{"formula": "Mg2HgZnTe4", "sg": "Cm", "xc": "vdW-DF-cx", "me* [mₑ]": 0.10}
{"formula": "TiPtTe4", "sg": "P-3m1", "xc": "r²SCAN+D3(BJ)", "DOS within ~0.4 eV of EF [states/eV per atom]": 0.496}
{"formula": "C4H8N10O8", "sg": "No. 2", "case": "at 3 GPa", "xc": "rVV10", "calculated direct gap Eg,dir [eV]": 2.507}
{"formula": "GePd3Si2Ti3", "sg": "No. 174", "xc": "PBEsol+DMFT", "largest local d moment surviving at long times in the paramagnet [μB]": 0.141, "largest instantaneous d-shell magnetic moment [μB]": 1.641, "m*/m_band": 1.175}
{"formula": "Pt4AuNi5", "sg": "P4/mmm", "xc": "PET-OMat-S (machine-learned potential)", "lowest zone-center optical phonon frequency (negative if imaginary) [cm^-1]": 42.55}
{"formula": "SnMoSe4", "sg": "C2/m", "xc": "rVV10", "DOS within ~0.2 eV of EF [states/eV per atom]": 0.640}
{"formula": "CsF10P2Rb3", "sg": "No. 25", "xc": "HSE06", "heat of formation [eV atom⁻¹]": -2.58}
{"formula": "Mn2Fe5Co", "sg": "P4mm", "xc": "PBEsol", "heat of formation [eV atom⁻¹]": 0.04}